DFT-PBEsol run on Al (space group Fm-3m), randomly placed Ar atoms on Al sites, 5.8 per 100 lattice sites (remark: the lattice partly rebuilt itself on relaxing; a cell changed shape, which a film might not allow) finished: r.m.s. atomic displacement √⟨u²⟩ relative to the lattice sites = 1.15 Å, largest principal lattice strain in any cell vs. the perfect crystal at the same volume (±2 points) = 12.0 %